crystal & space group & method & electron mass (in the ab plane) [m_e] & electron mass (along c) [m_e] \\
\hline
tetragonal Rb2SnBrCl5 & I4mm, no. 107 & r2SCAN+rVV10 & 0.49 & 0.42 \\